Simulation summary

(110) silicon with a nitrided SiO2 dielectric, Si atom (bonded to 3 Si at 2.34 to 2.37 Å; 0.0 Å from the defect's centre; 0.4 Å into the Si from the interface) at a Si dangling bond (backed by three Si, a centre of the Pb family) (charge -1; 0.4 Å into the Si from the interface) in a stack; PBEsol ΔSCF on HSE06 geometries (remark: atoms' shifts narrowly missed their lab check; one small model of the interface; the frozen core made Si's shifts 12% too large in test molecules); Si 2p binding energy shift with respect to the same atom without the defect -1.29 eV; Si 2p initial-state shift referenced to the same atom without the defect -1.01 eV; final-state relaxation contribution to the Si 2p BE shift vs. the same atom with no defect -0.28 eV
SiO2/4H-SiC (polar faces, model 4), Si atom (bonded to 4 O at 1.59 to 1.63 Å; 5.5 Å into the amorphous SiO2 from the interface at the Si face (0001) of 4H-SiC) in a stack; r2SCAN ΔSCF on HSE06 geometries (remark: atoms' shifts narrowly missed their lab check; one small model of the interface; the frozen core made Si's shifts 12% too large in test molecules; includes this model's interface dipole); Si 2p chemical shift from the average binding energy in the bulk-like region of the 4H-SiC 2.84 eV
diamond cubic Si (Fd-3m, #227), interstitial germanium (Ge_i), charge +2, atom: Si with 4 Si at 2.35 to 2.45 Å and 1 Ge at 2.50 Å, 2.5 Å from the defect; PBEsol ΔSCF on r2SCAN geometries (remark: such values missed their lab check; one k-point can split like atoms by about 0.3 eV; the frozen core may make Si's shifts 10 to 20% too large); Si 2p binding energy shift with respect to the pristine bulk 0.97 eV
Si4O5N2-on-silicon system with (001) substrate orientation, Si atom (bonded to 2 O at 1.63 Å and 2 N at 1.71 to 1.73 Å; 5.1 Å into the amorphous Si4O5N2 from the interface) in a stack; r2SCAN ΔSCF on HSE06 geometries (remark: atoms' shifts narrowly missed their lab check; one small model of the interface; the frozen core made Si's shifts 12% too large in test molecules; includes this model's interface dipole); Si 2p binding energy shift relative to the average inside the Si layer 3.40 eV
β-Si3N4 (P63/m), interstitial H, charge +1, atom: Si with 4 N at 1.71 to 1.83 Å, 2.2 Å from the defect; PBEsol ΔSCF on r2SCAN geometries (remark: such values missed their lab check; the frozen core may make Si's shifts 10 to 20% too large); Si 2p binding energy shift with respect to the pristine bulk 0.87 eV